* RhNi7Mg3Y [R3m, rhombohedral]: DFT (r2SCAN) mean Bader charge (Y) 1.58 e, mean Bader charge (Mg) 1.58 e, mean Bader charge (Ni) -0.72 e, mean Bader charge (Rh) -1.32 e
* Ti5Sn [P-62m]: DFT (r2SCAN) mean Bader charge (Ti) 0.34 e, mean Bader charge (Sn) -1.69 e
* Y5CoBi2 [Pnma]: r2SCAN+rVV10 mean Bader charge (Y) 1.33 e, mean Bader charge (Co) -2.71 e, mean Bader charge (Bi) -1.98 e
* Ga2In5Sc4 [P2/m, monoclinic]: DFT (r2SCAN) mean Bader charge (Sc) 1.37 e, mean Bader charge (In) -0.67 e, mean Bader charge (Ga) -1.06 e
* Ti(N3)Cl3 [P-1]: r2SCAN+rVV10 mean Bader charge (Ti) 2.11 e, mean Bader charge (N) -0.18 e, mean Bader charge (Cl) -0.53 e
* PdFrIO6 [P312, trigonal]: DFT (r2SCAN) mean Bader charge (Fr) 0.95 e, mean Bader charge (Pd) 1.52 e, mean Bader charge (I) 3.51 e, mean Bader charge (O) -1.00 e
* Al5Ru6Mn [Cmmm, orthorhombic]: DFT (r2SCAN) mean Bader charge (Mn) 0.73 e, mean Bader charge (Ru) -1.83 e, mean Bader charge (Al) 2.05 e
* TaFeTe2 [P2_1/c, monoclinic]: r2SCAN+rVV10 mean Bader charge (Fe) 0.04 e, mean Bader charge (Ta) 1.09 e, mean Bader charge (Te) -0.57 e
* ZnMgGeO4 [P4_122, tetragonal]: DFT (r2SCAN) mean Bader charge (Mg) 1.75 e, mean Bader charge (Zn) 1.34 e, mean Bader charge (Ge) 2.51 e, mean Bader charge (O) -1.40 e
* Ag2PdY8 [C2/m, monoclinic]: DFT (r2SCAN) mean Bader charge (Y) 1.08 e, mean Bader charge (Pd) -3.13 e, mean Bader charge (Ag) -2.76 e
* RbLi2YCl6 [R-3]: r2SCAN+rVV10 mean Bader charge (Rb) 0.89 e, mean Bader charge (Li) 0.91 e, mean Bader charge (Y) 2.18 e, mean Bader charge (Cl) -0.82 e
* SnIn3La4 [Pmm2, orthorhombic]: DFT (r2SCAN) mean Bader charge (La) 1.33 e, mean Bader charge (In) -1.28 e, mean Bader charge (Sn) -1.46 e
* Y6Ge2As3Te [C2/m, monoclinic]: r2SCAN+rVV10 mean Bader charge (Y) 1.76 e, mean Bader charge (Ge) -1.85 e, mean Bader charge (As) -1.82 e, mean Bader charge (Te) -1.38 e
* C14H10CuN6O4 [Cc, monoclinic]: r2SCAN+rVV10 mean Bader charge (Cu) 1.24 e, mean Bader charge (C) 0.36 e, mean Bader charge (O) -1.23 e, mean Bader charge (N) -0.53 e, mean Bader charge (H) 0.18 e
* Ta5HfC6 [C2/m, monoclinic]: DFT (r2SCAN) mean Bader charge (Hf) 2.03 e, mean Bader charge (Ta) 2.01 e, mean Bader charge (C) -2.01 e
* Th4GaSe3 [Pm-3m, cubic]: r2SCAN+rVV10 mean Bader charge (Ga) -1.77 e, mean Bader charge (Th) 1.64 e, mean Bader charge (Se) -1.60 e
* In3ZnHf5 [P6_3/mcm, hexagonal]: DFT (r2SCAN) mean Bader charge (Hf) 1.06 e, mean Bader charge (Zn) -1.10 e, mean Bader charge (In) -1.40 e
* GaTa2V2Se8 [Imm2]: DFT (r2SCAN) mean Bader charge (Ga) 1.07 e, mean Bader charge (Ta) 1.71 e, mean Bader charge (V) 1.30 e, mean Bader charge (Se) -0.89 e
* GaSc3O6 [Cmc2_1, orthorhombic]: DFT (r2SCAN) mean Bader charge (Sc) 2.11 e, mean Bader charge (Ga) 1.87 e, mean Bader charge (O) -1.37 e
* ZnNi3(P2O7)2 [P21/c]: r2SCAN+U mean Bader charge (Zn) 1.48 e, mean Bader charge (Ni) 1.43 e, mean Bader charge (P) 3.88 e, mean Bader charge (O) -1.52 e
* TiP-type HfAs [P63/mmc]: DFT (r2SCAN) mean Bader charge (Hf) 1.69 e, mean Bader charge (As) -1.69 e
* C9H9N5O3 [Cc, monoclinic]: r2SCAN+rVV10 mean Bader charge (C) 0.36 e, mean Bader charge (H) 0.22 e, mean Bader charge (O) -0.74 e, mean Bader charge (N) -0.59 e
* CuRhNi6 [Fmmm, orthorhombic]: DFT (r2SCAN) mean Bader charge (Ni) 0.04 e, mean Bader charge (Rh) -0.34 e, mean Bader charge (Cu) 0.08 e
* Al3Pd2IrSc3 [P-62m, hexagonal]: DFT (r2SCAN) mean Bader charge (Sc) 1.60 e, mean Bader charge (Ir) -4.31 e, mean Bader charge (Pd) -2.47 e, mean Bader charge (Al) 1.49 e
* Al5CuPt6 [Immm, orthorhombic]: DFT (r2SCAN) mean Bader charge (Pt) -1.82 e, mean Bader charge (Cu) 0.16 e, mean Bader charge (Al) 2.15 e
* Na2Er2O7B2 [P2_1/c, monoclinic]: DFT (r2SCAN) mean Bader charge (Na) 0.88 e, mean Bader charge (Er) 2.23 e, mean Bader charge (B) 2.39 e, mean Bader charge (O) -1.57 e
* C16H34Cu2N8O2PtS4 [P-1, triclinic]: r2SCAN+rVV10 mean Bader charge (S) 0.26 e
* Ni15Fe2La2 [R-3m, rhombohedral]: DFT (r2SCAN) mean Bader charge (La) 1.47 e, mean Bader charge (Fe) 0.43 e, mean Bader charge (Ni) -0.25 e
* Sr3Pd3Si [C2/m]: DFT (r2SCAN) mean Bader charge (Sr) 1.31 e, mean Bader charge (Pd) -1.31 e, mean Bader charge (Si) -0.02 e
* YbCl3 [P4_2/mnm, tetragonal]: r2SCAN+rVV10 mean Bader charge (Yb) 2.07 e, mean Bader charge (Cl) -0.69 e
* elpasolite AgCs2SbCl6: r2SCAN+rVV10 mean Bader charge (Cs) 0.89 e, mean Bader charge (Ag) 0.65 e, mean Bader charge (Sb) 1.66 e, mean Bader charge (Cl) -0.68 e
* CaV3O7 [Pnma]: r2SCAN+U mean Bader charge (Ca) 1.66 e, mean Bader charge (V) 2.11 e, mean Bader charge (O) -1.14 e